{"formula": "Cr2TiO5", "sg": "Cc", "xc": "r²SCAN+U", "density [g/cm^3]": 4.71, "formation energy with respect to competing phases [meV/atom]": 18}
{"formula": "T′-neodymium cuprate", "sg": "I4/mmm", "xc": "PBE", "density [g/cm^3]": 7.06, "formation energy with respect to competing phases [meV/atom]": 0, "DOS at the Fermi level [per eV per atom]": 0.11, "lab value": "density 7.3 g/cm³ (tetragonal)"}
{"formula": "ZrSiO4 (zirconium silicate)", "sg": "R-3m", "xc": "r²SCAN+D4", "density [g/cm^3]": 2.60, "formation energy with respect to competing phases [meV/atom]": 285, "lab value": "ZrSiO4 (zircon, I41/amd): density 4.65 g/cm³ (specific gravity)"}
{"formula": "ReGaGe", "sg": "P4/nmm", "xc": "r2SCAN", "density [g/cm^3]": 12.60, "crystal binding energy relative to isolated atoms [eV/atom]": 4.79}
{"formula": "Er2O2Se (erbium oxyselenide)", "sg": "P-3m1", "xc": "PBE", "density [g/cm^3]": 8.72, "formation energy with respect to competing phases [meV/atom]": -74}
{"formula": "LaNiIn4", "sg": "Cmcm", "xc": "PBE", "density [g/cm^3]": 7.71, "formation energy with respect to competing phases [meV/atom]": -14, "crystal binding energy relative to isolated atoms [eV/atom]": 3.44, "DOS at the Fermi level [per eV per atom]": 0.43}
{"formula": "BiMnO3 (bismuth manganite)", "sg": "R3m", "xc": "r²SCAN+U+rVV10", "density [g/cm^3]": 8.23, "DOS at the Fermi level [per eV per atom]": 0.12, "lab value": "BiMnO3 (perovskite): density 8.43 g/cm³ (from unit-cell volume)"}
{"formula": "Na3Fe2N4", "sg": "P-1", "xc": "r2SCAN", "density [g/cm^3]": 3.24, "formation energy with respect to competing phases [meV/atom]": 25, "crystal binding energy relative to isolated atoms [eV/atom]": 3.69}
{"formula": "CuMnO3", "sg": "Im-3", "xc": "r2SCAN", "density [g/cm^3]": 5.79, "formation energy with respect to competing phases [meV/atom]": 344, "crystal binding energy relative to isolated atoms [eV/atom]": 4.29, "DOS at the Fermi level [per eV per atom]": 0.42}
{"formula": "NiFeSiO4", "sg": "Imma", "xc": "r²SCAN+U", "density [g/cm^3]": 5.06, "formation energy with respect to competing phases [meV/atom]": 23}
{"formula": "Nb2Ni2In", "sg": "P4_2/mnm", "case": "NM calculation", "xc": "r2SCAN", "density [g/cm^3]": 9.08, "crystal binding energy relative to isolated atoms [eV/atom]": 5.17, "DOS at the Fermi level [per eV per atom]": 0.581}
{"formula": "SrNiSi2O6", "sg": "I4", "xc": "r²SCAN+U", "density [g/cm^3]": 3.90, "formation energy with respect to competing phases [meV/atom]": 128}